{"formula": "MgSbSe3", "sg": "R-3", "case": "freestanding sheet, 3 layers thick", "xc": "PBE+D3(BJ)", "electron affinity [eV]": 5.0}
{"formula": "columbite TiO2(010) surface", "case": "slab thickness = 5.5 Å", "xc": "PBEsol", "electron affinity [eV]": 4.7, "lab value": "TiO2 (rutile, P42/mnm): electron affinity 4 eV (single crystal, vacuum-reduced n-type, derived using Au work function 4.9 eV, Au Schottky barrier height)"}
{"formula": "InGaAlAs3 (indium gallium aluminum arsenide)", "case": "(100) slab, film thickness ca. 8 Å, Miller indices {100} referred to the underlying tetragonal lattice", "xc": "HSE06@PBE", "electron affinity [eV]": 3.8}
{"formula": "CaAgAs", "sg": "P63/mmc", "case": "(11-20) surface, 4.4 Å film", "xc": "PBE+D3(BJ)", "electron affinity [eV]": 3.1}
{"formula": "ordered Mg0.5Zn0.5Cl2", "sg": "C2/m", "case": "freestanding sheet, 1L nanosheet", "xc": "PBE+D3(BJ)", "electron affinity [eV]": 3.3}
{"formula": "beta-Ga2Se3(010) surface", "sg": "Cc", "case": "slab thickness = 18.0 Å", "xc": "r2SCAN+D3(BJ)", "electron affinity [eV]": 4.1}
{"formula": "MgHgZnTe3 (magnesium mercury zinc telluride)", "sg": "P3m1", "case": "(11-20) facet, slab thickness = 4.5 Å", "xc": "PBE", "electron affinity [eV]": 3.1}
{"formula": "Li3PS2Se2(110) surface", "sg": "Fmm2", "case": "slab thickness = 11.6 Å", "xc": "PBE", "electron affinity [eV]": 3.7}
{"formula": "InS (indium sulfide)", "sg": "P63/mmc", "case": "freestanding sheet, 1L nanosheet", "xc": "PBE+D3(BJ)", "electron affinity [eV]": 4.5}
{"formula": "Na3Cl2Br(110) surface", "sg": "I4/mmm", "case": "slab thickness = 8.6 Å", "xc": "PBE0@PBE", "electron affinity [eV]": 1.2}
{"formula": "cubic SrF2", "sg": "Fm-3m", "case": "(111) surface, 6.8 Å film", "xc": "rSCAN", "electron affinity [eV]": 1.1}
{"formula": "SC16 GaAs(110) surface", "case": "slab thickness = 12.2 Å", "xc": "LDA", "electron affinity [eV]": 4.6, "lab value": "GaAs (F-43m): electron affinity 4.07 eV (single crystal, (110) face, photoelectric threshold minus gap)"}
{"formula": "Sn2Ge2SeS7", "case": "freestanding sheet", "xc": "HSE03", "remark": "doubtful", "electron affinity [eV]": 5.4}
{"formula": "stishovite (SiO2)", "sg": "P42/mnm", "case": "(100) facet, slab thickness = 4.2 Å", "xc": "PBEsol", "electron affinity [eV]": 4.2, "lab value": "SiO2 (amorphous): electron affinity 0.9 eV (298 K)"}
{"formula": "SnSe2", "case": "sheet", "xc": "HSE06", "electron affinity [eV]": 5.0}
{"formula": "W2S3Se", "sg": "C2/m", "case": "sheet, 1 layer", "xc": "optB88-vdW", "remark": "doubtful", "electron affinity [eV]": 3.9}
{"formula": "Zr2N2ClBr", "sg": "R3m", "case": "freestanding sheet, 3 layers thick", "xc": "LDA", "remark": "doubtful", "electron affinity [eV]": 5.7}
{"formula": "ZrO2", "sg": "Pca21", "case": "(100) surface, 10.5 Å film", "xc": "optB88-vdW", "electron affinity [eV]": 3.8, "lab value": "ZrO2 (phase not stated): electron affinity 2.5 eV"}
{"formula": "TaPO5", "case": "(100) slab, ~10 Å thick, indexed on the ordered crystal's axes, outermost O replaced by Se", "xc": "rVV10", "electron affinity [eV]": 4.8}
{"formula": "ordered W0.5Mo0.5S2", "case": "neutral antisite Mo on the W sublattice in a sheet, supercell of 36 atoms", "xc": "PBE", "electron affinity [eV]": 4.2}
{"formula": "BPC2", "sg": "P2221", "case": "(110) surface, 14.3 Å film", "xc": "PBEsol", "electron affinity [eV]": 4.7}
{"formula": "K3P (potassium phosphide)", "sg": "P63/mmc", "case": "(0001) facet, slab thickness = 15.2 Å", "xc": "r2SCAN", "electron affinity [eV]": 1.5}
{"formula": "hexagonal La2O2S(11-20) surface", "case": "slab thickness = 6.0 Å", "xc": "PBEsol", "electron affinity [eV]": 1.8}
{"formula": "rutile HfO2(001) surface", "case": "slab thickness = 4.8 Å", "xc": "HSE06@PBE", "electron affinity [eV]": 1.9, "lab value": "HfO2 (phase not stated): electron affinity 2.7 eV"}